{"compound": "NbMoS4", "space_group": "No. 59", "method": "r2SCAN+D3(BJ)", "density of states within about 0.4 eV of the Fermi level [states/eV per atom]": 0.481}
{"compound": "Hf5Ru6Sn", "space_group": "No. 71", "system": "Hf-site Sc (site 2 of 3), 5% Sc", "method": "r²SCAN", "density of states within about 0.4 eV of the Fermi level [states/eV per atom]": 0.138}
{"compound": "WMoIrAg", "space_group": "Pmm2", "method": "BEEF-vdW", "density of states within about 0.4 eV of the Fermi level [states/eV per atom]": 0.751}
{"compound": "HfIr3Ge4", "space_group": "No. 6", "method": "vdW-DF2", "density of states within about 0.4 eV of the Fermi level [states/eV per atom]": 0.460}